2H-molybdenum(IV) sulfide in P6$_{3}$/mmc, no. 194, Cl$_\text{S}$-O$_\text{S}$ complex, 2H polytype, at the measured lattice, charge 0, Cs symmetry, local vibrational mode: the 3rd highest of 3 by DFT-PBEsol (remark: may lie within the host's longitudinal optical band) -> ω$_{harm}$ 495 cm⁻¹
α-cristobalite SiO2(101) with 4.9 single silanols per nm², band of the bend of OH bonded to Si (mixed with the Si-O stretch of OH bonded to Si; one mode per cell) at the reacting site after the step O-H* + Ir(MeCp)(chd) → O-Ir(chd)* + MeCpH (chd = 1,3-cyclohexadiene), 1.6 nm² cell by rev-vdW-DF2 (remark: such values missed their lab check in r2SCAN+rVV10; the product may have lower forms) -> harmonic vibrational wavenumber ν̃ 864 cm⁻¹
rutile germanium oxide, N$_\text{O}$-H$_\text{i}$ complex, charge 0, Cs symmetry, local vibrational mode: the 2nd highest of 3, a bend or wag of H across its bond to N by DFT-r2SCAN -> ω$_{harm}$ 1352 cm⁻¹, harmonic LVM frequency ω after D-for-H substitution at the defect 991 cm⁻¹, harmonic frequency ω with nitrogen-15 substituted for the defect's nitrogen-14 atom 1350 cm⁻¹
pristine Si(001)(2×1), band of the bend of SiH bonded to Ge and two Si (2 modes per cell) at the reacting site after the step Ge2H6(g) → Ge2H5* + H* (at the two atoms of one dimer (bare Si and bare Ge)), 2.4 nm² cell by DFT-PBEsol (remark: the product may have lower forms) -> ω$_{harm}$ (intensity-weighted mean) 581 cm⁻¹
germanium (100)-(2×1) surface with one SH group and one hydrogen atom per dimer and the groups lined up on one side of the row, band of the rock of CH3 bonded to Si (the highest in wavenumber of 3 such; 3 modes per cell) at the reacting site after the step S-H* + SiMe3(NMe2) → S-SiMe3* + HNMe2, 1.3 nm² cell by rev-vdW-DF2 (remark: the product may have lower forms) -> ω$_{harm}$ (intensity-weighted mean) 834 cm⁻¹
bare Mo(110), band of the antisymmetric deformation of CH3 bonded to Mo and Si (mixed with the umbrella of CH3 bonded to Mo and Si; the lower in wavenumber of 2 such; one mode per cell) at the reacting site after the step SiHMe3 → SiMe3* + H*, 1.1 nm² cell by DFT-PBEsol (remark: such values missed their lab check in r2SCAN+rVV10; the product may have lower forms) -> harmonic vibrational wavenumber ν̃ 1209 cm⁻¹
wurtzite AlN in P63mc, C on N's site next to a vacancy of N, charge +1, Cs symmetry, local vibrational mode: the only one, mainly a stretch of Al-C by HSE06 at r2SCAN's lattice (remark: may lie within the host's longitudinal optical band) -> ω$_{harm}$ 922 cm⁻¹
a-InGaZnO$_{4}$ with 6.9 surface OH sites per nm², band of the Ga-O stretch of O bonded to Ga and Si (one mode per cell) at the reacting site after the step O-Si(SiCl3)Cl2* + H2O → O-Si(SiCl3)Cl(OH)* + HCl (earlier: Si2Cl6 binds at O-H and loses Cl as HCl; SiCl3 = trichlorosilyl), 1.2 nm² cell by rev-vdW-DF2 (remark: such values missed their lab check in r2SCAN+rVV10; one small patch, and a learned potential made the glass; the product may have lower forms) -> harmonic vibrational wavenumber ν̃ 552 cm⁻¹
HfO2 in Pca21, C on O's site next to C on O's site, charge +4, at a 4-fold site of O, C1 symmetry, local vibrational mode: the highest of 4, shared by the defect's C and C by PBEsol at r2SCAN's lattice (remark: its lab check passed, but had no case like this) -> ω$_{harm}$ 1478 cm⁻¹
wurtzite gallium(III) nitride, Be$_\text{Ga}$-Si$_\text{Ga}$ complex, charge 0, Cs symmetry, local vibrational mode: the 2nd highest of 9, mainly a stretch of N-Si by DFT-r2SCAN (remark: may lie within the host's longitudinal optical band) -> ω$_{harm}$ 770 cm⁻¹, ω$_{harm}$ (defect ²⁸Si → ³⁰Si) 768 cm⁻¹, harmonic vibrational frequency with one ¹⁴N atom 1.78 Å from the defect's Si replaced by ¹⁵N 757 cm⁻¹
hydroxyl-covered monoclinic ZrO$_{2}$(001) with 7.5 bridged OH groups per nm², band of the O-H stretch of hydrogen-bonded OH bonded to two Zr (3 modes per cell) at the reacting site before the step O-H* + SiMe3(NMe2) → O-SiMe3* + HNMe2, 1.1 nm² cell by rev-vdW-DF2 (remark: such values missed their lab check in r2SCAN+rVV10) -> ω$_{harm}$ (intensity-weighted mean) 3395 cm⁻¹
β-Si$_{3}$N$_{4}$(0001) covered with NH$_{2}$ (6.0 nm⁻²) and NH (6.0 nm⁻²), band of the antisymmetric Si-C stretch of CH3 bonded to Si (mixed with the rock of CH3 bonded to Si; 2 modes per cell) at the reacting site after the step N-H* + SiMe3Cl → N-SiMe3* + HCl, 1.5 nm² cell by rev-vdW-DF2 (remark: such values missed their lab check in r2SCAN+rVV10; the product may have lower forms; less sure, as it couples to atoms that were held) -> ω$_{harm}$ (intensity-weighted mean) 673 cm⁻¹
hydroxylated α-Al$_{2}$O$_{3}$(0001) (15.3 bridging OH/nm²), band of the antisymmetric N-C stretch of CH3 bonded to N (mixed with the bend of OH bonded to two Al; rock of CH3 bonded to N; one mode per cell) at the reacting site before the step O-H* + O-SiMe2(NMe2)* → (O)2SiMe2* + HNMe2 (earlier: SiMe2(NMe2)2 binds at O-H and loses NMe2 as HNMe2), 1.4 nm² cell by rev-vdW-DF2 (remark: such values missed their lab check in r2SCAN+rVV10) -> harmonic vibrational wavenumber ν̃ 1174 cm⁻¹
bare (0001)-oriented Ru, band of the antisymmetric N-C stretch of CH3 bonded to N (mixed with the rock of CH3 bonded to N; the lower in wavenumber of 2 such; 2 modes per cell) at the reacting site after the step Ta(NMe2)5 → Ta(NMe2)4* + NMe2*, 1.0 nm² cell by rev-vdW-DF2 (remark: such values missed their lab check in r2SCAN+rVV10; the product may have lower forms) -> ω$_{harm}$ (intensity-weighted mean) 998 cm⁻¹
clean Si$_{0.5}$Ge$_{0.5}$(001) with the 2×1 reconstruction, band of the antisymmetric Si-H stretch of SiH2 bonded to two Si (one mode per cell) at the reacting site after the step Si2H6(g) → Si2H5* + H* (at the two atoms of one dimer (bare Si and bare Si)), 2.5 nm² cell by rev-vdW-DF2 (remark: the product may have lower forms) -> harmonic vibrational wavenumber ν̃ 2119 cm⁻¹
rhombohedral lanthanum aluminum oxide, H$_\text{i}$ center, charge -1, Ci symmetry, local vibrational mode: the 2nd highest of 3 by PBEsol at r2SCAN's lattice -> harmonic frequency calculated in the 80-atom host supercell with one k-point 1042 cm⁻¹